DFT results

With TM, we obtain for Zr2TiPdTe8 (Pm) an electronic DOS in a window of about ±0.4 eV centered on the Fermi energy of 0.475 states/eV per atom.
With GGA-PBEsol, we obtain for the neutral point defect V_O (next to 1 Ir) in lithium iridium bismuth oxide LiIrBi2O6 (R3, #146) (periodic cell with 30 atoms) an electronic DOS in a window of about ±0.4 eV centered on the Fermi energy of 0.475 states/eV per atom.
Calculations on HfNbSeSTe2 (P1, #1) with r2SCAN+D3(BJ) (remark: doubtful: the average over energy may be far from the value at the Fermi level itself, and can even change the other way) yield an electronic DOS in a window of about ±0.4 eV centered on the Fermi energy of 0.467 states/eV per atom.
Calculations on a neutral Pd-on-Bi antisite in Bi2Pd (Fm-3m) (24-atom cell) with HSE06 yield an electronic DOS in a window of about ±0.4 eV centered on the Fermi energy of 0.399 states/eV per atom.
With vdW-DF2, we obtain for the point defect In_Si (9-fold site) in scandium rhodium silicide ScRh3Si7 (R-3c, #167) (sublattice concentration 1/28) an electronic DOS in a window of about ±0.4 eV centered on the Fermi energy of 0.138 states/eV per atom.
With HSE12, we obtain for the point defect Ge_Ga (site 3 of 3) in intermetallic ScRh6Ga5 (C2/m, #12) (sublattice concentration 1/15) an electronic DOS in a window of about ±0.4 eV centered on the Fermi energy of 0.252 states/eV per atom.
Calculations on the point defect Zr_Ga in hexagonal gallium(II) telluride (P63/mmc, #194) (sublattice concentration 1/16) with rVV10 yield an electronic DOS in a window of about ±0.4 eV centered on the Fermi energy of 0.173 states/eV per atom.
With optPBE-vdW, we obtain for the point defect Ni_Cr in intermetallic V7Cr (I4/mmm, #139) (sublattice concentration 1/4) an electronic DOS in a window of about ±0.4 eV centered on the Fermi energy of 1.417 states/eV per atom.
Calculations on a neutral Zn vacancy (site 5 of 5) in Y2NiZn7 (P-4m2) (30-atom cell) with HISS yield an electronic DOS in a window of about ±0.4 eV centered on the Fermi energy of 0.444 states/eV per atom.
With HSE06, we obtain for Pd7Ag5 (Pmm2) an electronic DOS in a window of about ±0.4 eV centered on the Fermi energy of 0.495 states/eV per atom.
With HSE06, we obtain for Ag substituting for Pt in La2PtCu3 (Fmmm) (1 in 6) an electronic DOS in a window of about ±0.4 eV centered on the Fermi energy of 0.525 states/eV per atom.
Calculations on the point defect Bi_Sn in intermetallic Sr2Rh3Sn (R-3m, #166) (sublattice concentration 1/4) with r²SCAN yield an electronic DOS in a window of about ±0.4 eV centered on the Fermi energy of 0.581 states/eV per atom.
With HSE06, we obtain for the neutral point defect V_Zr in ordered ZrW0.5Mo1.5 (R-3m, #166) (periodic cell with 24 atoms) an electronic DOS in a window of about ±0.4 eV centered on the Fermi energy of 0.650 states/eV per atom.
With r2SCAN+SOC, we obtain for V substituting for Mo (site 2 of 4) in TiMo7 (P4/mmm) (1 in 28) an electronic DOS in a window of about ±0.4 eV centered on the Fermi energy of 0.542 states/eV per atom.
With LDA, we obtain for the point defect Cu_Zn in barium zinc silicide Ba2ZnSi3 (Fmmm, #69) (sublattice concentration 1/4) an electronic DOS in a window of about ±0.4 eV centered on the Fermi energy of 0.431 states/eV per atom.
Calculations on the neutral point defect V_Se (next to 2 Hf and 1 Ta) in titanium hafnium tantalum selenide TiHfTaSe6 (P1, #1) (periodic cell with 36 atoms) with r2SCAN+D3(BJ) yield an electronic DOS in a window of about ±0.4 eV centered on the Fermi energy of 0.411 states/eV per atom.
With HSE06, we obtain for a neutral Hf vacancy in Ti2Al2Hf2C5 (R-3m) (33-atom cell) (remark: doubtful: the average over energy may be far from the value at the Fermi level itself, and can even change the other way) an electronic DOS in a window of about ±0.4 eV centered on the Fermi energy of 0.166 states/eV per atom.
Calculations on a neutral Sr vacancy in SrLa2InN (P4/mmm) (30-atom cell) with r2SCAN+D3(BJ)-ATM yield an electronic DOS in a window of about ±0.4 eV centered on the Fermi energy of 0.541 states/eV per atom.
With HSE06, we obtain for Sb substituting for Te (next to 1 Pt and 2 V) in a sheet of PtV2Te6 (1 in 18) an electronic DOS in a window of about ±0.4 eV centered on the Fermi energy of 0.205 states/eV per atom, a spin polarization P close to the Fermi level of 12.09 % and a maximum spin magnetic moment on a single atom of 2.096 μ_B.
With r²SCAN, we obtain for Ti4C3O (Cmmm, #65) an electronic DOS in a window of about ±0.4 eV centered on the Fermi energy of 0.310 states/eV per atom.
Calculations on the point defect Se_P (site 2 of 2) in La6As2P3S (P-1, #2) (sublattice concentration 1/9) with GGA-PBEsol yield an electronic DOS in a window of about ±0.4 eV centered on the Fermi energy of 0.254 states/eV per atom.
Calculations on the neutral point defect Cu_i in K2CuPbN6O12 (Fmmm, #69) (periodic cell with 44 atoms) with LDA yield an electronic DOS in a window of about ±0.4 eV centered on the Fermi energy of 0.165 states/eV per atom, a net spin magnetization integrated over the cell of 0.000 μ_B and a maximum spin magnetic moment on a single atom of 0.000 μ_B.
With HISS, we obtain for the point defect Sn_Hf in yttrium hafnium nitride Y2HfN3 (P-3m1, #164) (sublattice concentration 1/4) an electronic DOS in a window of about ±0.4 eV centered on the Fermi energy of 0.189 states/eV per atom.
Calculations on the neutral point defect V_Ti (next to 12 Fe, 3 Pt and 1 Ti) in intermetallic Ti3Fe8Pt (P3m1, #156) (periodic cell with 36 atoms) with SOGGA (remark: doubtful) yield an electronic DOS in a window of about ±0.4 eV centered on the Fermi energy of 1.127 states/eV per atom, a spin polarization P close to the Fermi level of -15.02 %, a net spin magnetization integrated over the cell of 42.43 μ_B and a maximum spin magnetic moment on a single atom of 2.204 μ_B.
Calculations on La2Au4GaGe3 (C222) with optB88-vdW yield an electronic DOS in a window of about ±0.4 eV centered on the Fermi energy of 0.367 states/eV per atom.
With HISS, we obtain for a neutral Zn interstitial in ZnNi2Se4 (I41/amd) (28-atom cell) (remark: doubtful: a label or description may not fit the structure that was computed) an electronic DOS in a window of about ±0.4 eV centered on the Fermi energy of 0.392 states/eV per atom.
With HSE06, we obtain for the neutral point defect Cu_i in gold copper germanide Au8CuGe2 (C2/m, #12) (periodic cell with 33 atoms) (remark: doubtful: the cells may differ in a second way, such as a distortion that only some of them made, so their differences needn't come from the stated change) an electronic DOS in a window of about ±0.4 eV centered on the Fermi energy of 0.250 states/eV per atom.
Calculations on Pt4Cu3 (I4/mmm) with r²SCAN yield an electronic DOS in a window of about ±0.4 eV centered on the Fermi energy of 0.894 states/eV per atom.
With r²SCAN, we obtain for the point defect Sn_Zr in yttrium zirconium nitride YZr2N3 (P-3m1, #164) (sublattice concentration 1/8) an electronic DOS in a window of about ±0.4 eV centered on the Fermi energy of 0.280 states/eV per atom.
With r2SCAN+rVV10, we obtain for Mg substituting for Al in L12 TiAl3 (Pm-3m) (1 in 24) an electronic DOS in a window of about ±0.4 eV centered on the Fermi energy of 0.508 states/eV per atom.
With LDA, we obtain for intermetallic Mg3Ag2Ga9 (Immm, #71) an electronic DOS in a window of about ±0.4 eV centered on the Fermi energy of 0.290 states/eV per atom.
With GGA-PBEsol, we obtain for AgTaSe3 (Cmcm) an electronic DOS in a window of about ±0.4 eV centered on the Fermi energy of 0.141 states/eV per atom.